According to DFT (r2SCAN), a Ga atom (bonded to 4 O; 2.77 Å from the defect) at an O vacancy holding two H (charge +2; as one H on metal and a hydroxyl; the missing O was bonded to 2 In and 1 Ga; nearest metals In at 2.0 Å, In at 2.1 Å, Ga at 2.8 Å, Ga at 3.0 Å and Ga at 3.4 Å) in amorphous In-Ga-Zn-O (In:Ga:Zn = 3:2:1) (remark: not checked against measurements; a learned potential made the glass; without the cell's charged background, about 0.2 eV higher per unit of positive charge; with the core hole its sign may differ) has an initial-state gallium 1s core-electron binding energy minus its mean value in the film without defects of 0.12 eV and an initial-state Ga 1s core-level binding energy shift relative to the same atom in the defect-free structure of 0.17 eV. According to DFT (r2SCAN), a Ga atom (bonded to 4 O; 2.49 Å from the defect) at an O vacancy holding one H (charge -1; as H on metal; the missing O was bonded to 2 In and 2 Zn; nearest metals Zn at 1.7 Å, In at 1.8 Å, Zn at 2.0 Å, In at 2.4 Å and In at 3.5 Å) in amorphous In-Ga-Zn-O (In:Ga:Zn = 2:1:3) (remark: not checked against measurements; a learned potential made the glass; it may ionize in a larger cell; metals trap two of the electrons, and in HSE06 such forms are almost never as stable as charge +1; without the cell's charged background, about 0.2 eV higher per unit of positive charge; with the core hole its sign may differ) has an initial-state gallium 1s core-electron binding energy minus its mean value in the film without defects of 0.10 eV and an initial-state Ga 1s core-level binding energy shift relative to the same atom in the defect-free structure of 0.20 eV.